When random substitution of tantalum by silicon in hexagonal TaSi2 (tantalum disilicide) in P6222 (10% of Ta sites, equivalent to 3.2 per 100 total lattice sites, no thermal vibrations, isotropic average) is calculated with PBEsol + Kubo-Greenwood (remark: not checked against measurements; many defects may have changed form on relaxing), the residual (zero-temperature) resistivity is 145 μΩ-cm and the ratio of residual resistivity ρ0 to defect content is 46 μΩ cm per % of sites. When site-exchange disorder in rhombohedral Al5Mo in R-3c (long-range order parameter S = -0.01, with 1 fully ordered and 0 fully disordered, static lattice, directionally averaged) is calculated with r²SCAN + Kubo-Greenwood on PBEsol geometries (remark: not checked against measurements; a cell changed shape, which a film might not allow), the residual (zero-temperature) resistivity is 125 μΩ-cm. When W65O35 in amorphous form (simulated melt quench, clamped nuclei) is calculated with LDA + Kubo-Greenwood on PBEsol geometries (remark: the same calculation in r2SCAN missed its lab check on glasses; its elements have begun to separate, so it may depend on the cell's size; not fully relaxed; a learned potential made the glass), the ρ(T → 0) is 234 μΩ-cm. When randomly distributed Al vacancies in tetragonal Al3Nb (niobium trialuminide) in I4/mmm (D0₂₂-type, defect concentration 8% on the aluminum sublattice, 6.2 per 100 sites overall, no phonons, direction-averaged) is calculated with LDA + Kubo-Greenwood on PBEsol geometries (remark: not checked against measurements; unreliable and perhaps mostly an artifact, as the method gives even the perfect crystal a sizable resistivity; the host has few or slow carriers, so it may be off severalfold), the residual (zero-temperature) resistivity is 155 μΩ-cm and the ratio of residual resistivity ρ0 to defect content is 25 μΩ cm per % of sites. When a random distribution of interstitial hydrogen in cubic Al3Sc (scandium trialuminide) in Pm-3m (concentration of 5.8 per 100 lattice sites, initially placed at the site identified by a DFT search, no lattice vibrations, isotropic average) is calculated with r²SCAN + Kubo-Greenwood on PBEsol geometries (remark: not checked against measurements; the extrapolation to zero broadening is over 20% unsure; the interstitials may not be on their most stable site; another site could change it twofold or more), the residual (zero-temperature) resistivity is 10.4 μΩ-cm and the ratio of residual resistivity ρ0 to defect content is 1.8 μΩ cm per % of sites. We ran r²SCAN + Kubo-Greenwood on PBEsol geometries on W36Si24N40 in amorphous form (simulated melt quench, clamped nuclei) (remark: this method missed its lab check on glasses; the true value may be far higher, owing to localization; such Si-rich glasses come out far too low; a learned potential made the glass) and found that its ρ(T → 0) is 461 μΩ-cm. We ran PBEsol + Kubo-Greenwood on amorphous Sc20Al80 (melt-quenched, atoms at rest) (remark: the same calculation in r2SCAN missed its lab check on glasses; a learned potential made the glass) and found that its ρ(T → 0) is 91.5 μΩ-cm. We ran PBEsol + Kubo-Greenwood on randomly placed interstitial O atoms in IrAl in Pm-3m (6.1 per 100 lattice sites, atoms at rest, averaged over directions) (remark: not checked against measurements; spin-orbit coupling, which is left out, would probably raise it; a cell changed shape, which a film might not allow; not fully relaxed) and found that its residual (zero-temperature) resistivity is 154 μΩ-cm and its ratio of residual resistivity ρ0 to defect content is 25 μΩ cm per % of sites. When random substitution of nitrogen by chlorine in tetragonal Mo2N (dimolybdenum nitride) in I41/amd (36% of N sites, equivalent to 12.0 per 100 total lattice sites, no thermal vibrations, isotropic average) is calculated with LDA + Kubo-Greenwood on PBEsol geometries (remark: not checked against measurements; the perfect host distorts too; even the perfect host changes shape in PBEsol, so it may not keep this structure; the lattice partly rebuilt itself on relaxing; a cell changed shape, which a film might not allow; not fully relaxed), the residual (zero-temperature) resistivity is 148 μΩ-cm and the ratio of residual resistivity ρ0 to defect content is 12 μΩ cm per % of sites. We ran LDA + Kubo-Greenwood on PBEsol geometries on antisite disorder in Cr3Si in Pm-3n (long-range order parameter 0.75, where 1 is ordered and 0 random, atoms at rest, averaged over directions) (remark: not checked against measurements) and found that its residual (zero-temperature) resistivity is 99.1 μΩ-cm. When a random distribution of interstitial oxygen in cubic W (tungsten) in Im-3m (c = 3.0/100 per lattice site, no phonons, direction-averaged) is calculated with LDA + Kubo-Greenwood on PBEsol geometries (remark: not checked against measurements; spin-orbit coupling, which is left out, would probably raise it), the residual (zero-temperature) resistivity is 21.7 μΩ-cm and the ratio of residual resistivity ρ0 to defect content is 7.2 μΩ cm per % of sites. When randomly distributed Si vacancies in tetragonal WSi2 (tungsten disilicide) in I4/mmm (18% of Si sites, equivalent to 12.2 per 100 total lattice sites, no thermal vibrations, isotropic average) is calculated with LDA + Kubo-Greenwood on PBEsol geometries (remark: not checked against measurements; the host has few or slow carriers, so it may be off severalfold; a cell changed shape, which a film might not allow), the residual (zero-temperature) resistivity is 184 μΩ-cm and the ratio of residual resistivity ρ0 to defect content is 15 μΩ cm per % of sites. When randomly placed interstitial O atoms in Ni2Al3 in P-3m1 (3.0 per 100 lattice sites, begun on the site that a DFT search chose, atoms at rest, averaged over directions) is calculated with PBEsol + Kubo-Greenwood (remark: not checked against measurements; the interstitials may not be on their most stable site; another site could change it twofold or more; many interstitials left their starting site), the residual (zero-temperature) resistivity is 48.8 μΩ-cm and the ratio of residual resistivity ρ0 to defect content is 16 μΩ cm per % of sites. We ran r²SCAN + Kubo-Greenwood on PBEsol geometries on randomly placed interstitial C atoms in RhAl in Pm-3m (2.8 per 100 lattice sites, atoms at rest, averaged over directions) (remark: not checked against measurements; over 15% unsure, as the sampled cells differ; a cell changed shape, which a film might not allow) and found that its residual (zero-temperature) resistivity is 42.6 μΩ-cm and its ratio of residual resistivity ρ0 to defect content is 15 μΩ cm per % of sites. When random substitution of aluminum by zirconium in cubic Al3Zr (zirconium trialuminide) in Pm-3m (8% of Al sites, equivalent to 5.8 per 100 total lattice sites, no thermal vibrations, isotropic average) is calculated with r²SCAN + Kubo-Greenwood on PBEsol geometries (remark: not checked against measurements), the residual (zero-temperature) resistivity is 101 μΩ-cm and the ratio of residual resistivity ρ0 to defect content is 18 μΩ cm per % of sites. We ran LDA + Kubo-Greenwood on PBEsol geometries on randomly placed Si vacancies in TiSi2 in Cmcm (3.0 per 100 lattice sites, or 5% of the Si sites, atoms at rest, averaged over directions) (remark: not checked against measurements) and found that its residual (zero-temperature) resistivity is 126 μΩ-cm and its ratio of residual resistivity ρ0 to defect content is 42 μΩ cm per % of sites.